First-principles data

w-aluminum nitride, oxygen atom occupying a nitrogen lattice site paired with a hafnium atom occupying an aluminum lattice site, q = -1, point group Cs by HSE06 at r2SCAN's lattice -> mean O–Al distance (defect O to 2 Al neighbours) 1.785 angstrom